DFT results

* MgNb$_2$Si$_2$ [P4/mbm]: PET-OMat-S (machine-learned potential) cell volume per atom 16.2 Å3/atom
* Sn$_5$Si$_7$ [Cm], pressurized to 1.5 GPa: GGA-PBEsol cell volume per atom 26.4 Å3/atom